crystal & space group & system & functional & a-axis lattice constant [angstrom] & c [angstrom] & ρ_calc [g/cm³] & mean nearest-neighbour distance [angstrom] & shortest In–X distance (X in the first shell) [angstrom] & longest center-to-vertex distance in the In coordination polyhedron [angstrom] \\
\hline
Y₂ScInN₄ & No. 160 & biaxial ε_∥ = -3%, (0001) plane & PBE & 3.285 & 33.12 & 6.335 & 2.325 & 2.331 & 2.357 \\